Computed values

When In₄GaSb₄As [Imm2] is calculated with r2SCAN, the mixing enthalpy with respect to Imm2 In₄GaAs₅ and Imm2 In₄GaSb₅ is 22.55 meV/atom.